Computed values

Within r2SCAN+rVV10, a Cl atom (bonded to Ti of the surface) of reacted SiCl4 (split into Cl3Si (on Si and Ti) and Cl (on Ti)) on pristine C54 TiSi2(001) (coverage 0.64 per nm²) (remark: the thin slab distorts; the surface is metastable, as it has a lower form; other products may be lower) is found to have a Cl(adsorbate)-Ti(surface) bond distance of 2.27 Å and a vertical position with respect to the top non-H surface atom prior to adsorption of 2.4 Å.

A Cl atom (in Cl3Ti; bonded to Ti) of reacted TiCl4 (split into Cl3Ti (on Hf and O) and Cl (on Hf)) on pristine (001) facet of m-HfO2 (coverage 0.95 per nm²) was studied in r2SCAN+rVV10 (remark: the surface is metastable, as it has a lower form; other products may be lower), where its bonded Cl–Ti distance equals 2.19 Å and its vertical position with respect to the top non-H surface atom prior to adsorption equals 2.8 Å.

Within r2SCAN+rVV10, a Cl atom (bonded to Ti of the surface) of the adsorbed product of the step MoO2Cl2 → MoO2Cl* + Cl* on clean anatase TiO2(101) (coverage 0.86 per nm²) (remark: the product may have lower forms) is found to have a Cl(adsorbate)-Ti(surface) bond distance of 2.25 Å and a vertical position with respect to the top non-H surface atom prior to adsorption of 1.6 Å.

Within r2SCAN+rVV10, a Cl atom (bonded to Ti, and to 3 Ru of the surface) of intact adsorbed TiCl4 on 0.25 ML O(hcp)/Ru(0001)-(2×2) (coverage 0.99 per nm²) (remark: partly dissociated, with a bond stretched by over 18%; at best metastable, as a reacted form is lower; a bond of the surface opens) is found to have a bonded Cl–Ti distance of 2.71 Å, a smallest r(Cl–Ru) to a substrate atom of 2.45 Å, a longest Cl–Ru bond length to the surface of 2.70 Å and a vertical position with respect to the top non-H surface atom prior to adsorption of 0.9 Å.

Within r2SCAN+rVV10, a Cl atom (bonded to Ti, and to Si of the surface; one of 2 alike) of intact adsorbed TiCl4 on bare CoSi2(111) slab whose topmost trilayer is Si–Co–Si (coverage 0.91 per nm²) (remark: at best metastable, as a reacted form is lower) is found to have a bonded Cl–Ti distance of 2.47 Å, a Cl(adsorbate)-Si(surface) bond distance of 2.25 Å and a vertical position with respect to the top non-H surface atom prior to adsorption of 2.1 Å.